PBE+D3(BJ) predicts that BiSb3Se3Te3 (Cm, #8) has a formation energy per atom of -0.2 eV atom⁻¹.
DFT-PBE predicts that HfGeO4 (I41/a, #88) (remark: doubtful: it includes the strain energy of another functional's geometry) has a formation energy per atom of -2.6 eV atom⁻¹.
PET-OMat-S (machine-learned potential) predicts that an isolated sheet of Sn2HfTeS4Se has a formation energy per atom of -0.7 eV atom⁻¹.
DFT-r2SCAN gives IrTi2ZrHf4Si8 (Pm, #6) a formation energy per atom of -0.7 eV atom⁻¹.